Computed values

## HoZrSb (space group I4/mmm, tetragonal), neutral antimony-site vacancy (VSb), Sb-rich
r2SCAN+rVV10 results
formation energy: 4.75 eV

## Sc3Ni20B6 (space group Fm-3m), neutral Sc vacancy, site 4a at 0 0 0, Sc-rich
r²SCAN results
formation energy: 2.84 eV

## SrAg2Sn2 (space group I4/mmm, tetragonal), neutral tin-site vacancy (VSn), Sn-rich
r²SCAN results
formation energy: 1.28 eV

## L21 Co2MnSn, neutral manganese-site vacancy (VMn), Mn-rich
r²SCAN results
remark: ends as Co on Mn's site beside a vacancy of Co
formation energy: 1.16 eV

## MgZn3Se4 (space group I-42m, tetragonal), neutral magnesium-site vacancy (VMg), Mg-rich
r²SCAN results
formation energy: 5.20 eV

## CdI2-type PdTe2, neutral tellurium-site vacancy (VTe), Te-rich
r2SCAN+rVV10 results
formation energy: 1.40 eV

## perovskite SrIrO3, neutral oxygen-site vacancy (VO), under oxygen-rich conditions, 8d position at fractional coordinates 0.21, 0.54, 0.71
r²SCAN results
formation energy: 3.43 eV

## Y2WO6 (space group P212121), neutral Y vacancy, site 4a at 0.09 0.1 0.83, Y-rich
r²SCAN results
formation energy: 12.68 eV

## Hf2CuGe (space group P21/m, monoclinic), neutral germanium-site vacancy (VGe), Ge-rich
r²SCAN results
formation energy: 3.46 eV

## Cu2Al2Te3Se (space group C2), neutral Te vacancy, site 4c at 0.25 0.74 0.76, Te-rich
r2SCAN+rVV10 results
formation energy: 3.03 eV

## Ni5O4(AsO4)2 (space group C2, monoclinic), neutral nickel-site vacancy (VNi), 2a position, fractional coordinates 0, 0.66, 0, nickel-rich environment
r2SCAN+U results
formation energy: 3.19 eV

## Ag2CdSiSeS3 (space group Cm, monoclinic), neutral selenium-site vacancy (VSe), Se-rich
r²SCAN results
formation energy: 2.28 eV

## LaRu2Al2B (space group P4/mmm, tetragonal), neutral boron-site vacancy (VB), B-rich
r²SCAN results
formation energy: 1.94 eV

## ScAu2 (space group I4/mmm), neutral Au vacancy, Au-rich
r²SCAN results
formation energy: 1.67 eV

## Y2(CN2)3 (space group C2/m, monoclinic), neutral yttrium-site vacancy (VY), Y-rich
r²SCAN results
formation energy: 11.24 eV

## NdRh2P2 (space group P4/nmm, tetragonal), neutral neodymium-site vacancy (VNd), Nd-rich
r²SCAN results
formation energy: 4.83 eV

## Mn6Ga29 (space group P-1, triclinic), neutral gallium-site vacancy (VGa), 2i site at (0.05, 0.9, 0.02), Ga-rich conditions
r²SCAN results
formation energy: 0.19 eV

## YZnAl (space group P63/mmc, hexagonal), neutral yttrium-site vacancy (VY), Y-rich
r²SCAN results
formation energy: 3.31 eV

## scheelite-type SrZnF4, neutral zinc-site vacancy (VZn), Zn-rich
r²SCAN results
formation energy: 9.05 eV

## Ca2CdP2 (space group Cmc21, orthorhombic), neutral cadmium-site vacancy (VCd), Cd-rich
r²SCAN results
formation energy: 2.38 eV

## Pt2Te3 (space group R-3m, rhombohedral), neutral tellurium-site vacancy (VTe), Wyckoff 6c, x = 0, y = 0, z = 0.36, tellurium-rich
r2SCAN+rVV10 results
formation energy: 2.02 eV

## zircon-type ScVO4, neutral vanadium-site vacancy (v_V), V-rich
r²SCAN results
formation energy: 13.54 eV

## Sr3Al2Ge4 (space group C2/m, monoclinic), neutral aluminum-site vacancy (VAl), Al-rich
r²SCAN results
formation energy: 1.79 eV

## Cd3ZnS4 (space group P-43m, cubic), neutral zinc-site vacancy (VZn), Zn-rich
r²SCAN results
formation energy: 4.69 eV